With r2SCAN, we obtain for the (101) surface of Ca2ZnSi2O7 (P-421m) an electron affinity E<sub>ea</sub> calculated with a semilocal XC functional of 1.84 eV and a semilocal ionization energy of 6.58 eV.

With r2SCAN+rVV10, we obtain for LuIn<sub>2</sub> (Cmmm) a magnetization M of 0.00 μB per atom.

With r2SCAN, we obtain for Ba<sub>2</sub>In (Pnma) a volume of 44.7 Å3/atom.

Calculations on 1T-HfS2 (P-3m1) with r2SCAN+rVV10 yield a barrier height for layer gliding of 2.29 meV/Å^2 and an energy barrier for interlayer sliding at the more resistant gap if two exist of 2.29 meV/Å^2.

Calculations on Mn6ZnGaN2 (Fm-3m) with r2SCAN (remark: the magnetic order is undecided) yield a magnetization M of 0.00 μB per atom.

With PBEsol, we obtain for Sc<sub>5</sub>SiTe<sub>5</sub> (C2/m) a B<sub>0</sub> of 59 GPa.

With HSEsol, we obtain for HgSc16Ge7Se32 (P-43m, no. 215) a magnetization M of 0.00 μB per atom.

Calculations on Zr<sub>6</sub>F (R-3) (non-spin-polarized) with r2SCAN yield a volume of 20.9 Å3/atom.

Calculations on LaSn5 (P4/mmm) with r2SCAN+rVV10 yield a shear elastic modulus of 20 GPa and a Young's modulus of 53 GPa.

With r2SCAN, we obtain for TbRe<sub>2</sub>SiC (Cmcm) a volume of 15.5 Å3/atom.

Calculations on weberite-type Ag<sub>2</sub>NiCrF<sub>7</sub> with r2SCAN+U yield a formation enthalpy of -2.18 eV/atom.

Calculations on the (11-1) surface of SrMg<sub>8</sub>Zn<sub>15</sub>S<sub>24</sub> (P1) with r2SCAN yield a specific surface energy of 0.49 J/m2.